Computed values

Within r2SCAN, cobalt [P6₃/mmc, #194] (under [21̄1̄0] uniaxial tensile stress) (remark: not checked against measurements; the functionals may not fail in the same way; this functional wrongly puts hcp cobalt above fcc, which may make its peak early; the crystal gives way abruptly) is found to have an engineering tensile strain at the peak stress of 3.1 %.
Within r2SCAN, nickel germanide [Pnma, #62] (structure type MnP, lattice parameters b < a < c, [001] tensile test under uniaxial stress conditions) (remark: not checked against measurements) is found to have an engineering tensile strain at the peak stress of 8.5 %.
Within r2SCAN, gallium nitride [F4̄3m, #216] (under [100] uniaxial tensile stress) (remark: not checked against measurements; in r2SCAN an instability sets in before the peak) is found to have an engineering tensile strain at the peak stress of 42.5 %.
Within r2SCAN, TaN [P-62m] (ε-phase structure, in tension along [10-10], other stresses relaxed) (remark: not checked against measurements) is found to have an engineering tensile strain at the peak stress of 20 %.
AlAs [F-43m] (in tension along [221], other stresses relaxed) was studied in r2SCAN (remark: not checked against measurements), where its engineering tensile strain at the peak stress equals 20 %.
Within r2SCAN+rVV10, tin monoxide [P4/nmm, #129] (litharge structure, in tension along [001], other stresses relaxed) (remark: not checked against measurements) is found to have an engineering tensile strain at the peak stress of 13.8 %.
palladium monosilicide [Pnma, #62] (structure type MnP, lattice parameters b < a < c, [100] tensile test under uniaxial stress conditions) was studied in RPBE (remark: not checked against measurements; in r2SCAN an instability sets in before the peak), where its engineering tensile strain at the peak stress equals 20 %.
Within r2SCAN, an ordered alloy formed by replacing 1 out of every 8 Ga atoms with B in gallium arsenide [F4̄3m, #216] (charge-neutral Ga₇BAs₈ cell with F4̄3m symmetry, under [111] uniaxial tensile stress, remaining stresses zero) (remark: not checked against measurements; the structure may change to another form before the highest stress; the functionals may not fail in the same way; earlier instabilities weren't tested) is found to have an engineering tensile strain at the peak stress of 17.5 % and a change in the ideal tensile strength from the pure host's of -14.4 %.